Calculated properties

SnAl₂Se in I-42d, ε_biax = +1% in the (110) plane; GW (G0W0 from HSE06); calculated min. direct gap: 1.831 eV